{"formula": "InSe", "sg": "C2/m", "xc": "r²SCAN+D3(BJ)", "In–neighbour distance averaged over the 4 closest atoms [angstrom]": 2.686}
{"formula": "AlIn3S4Se2", "sg": "Cm", "xc": "r²SCAN", "In–neighbour distance averaged over the 4 closest atoms [angstrom]": 2.523, "Al–neighbour distance averaged over the 4 closest atoms [angstrom]": 2.307}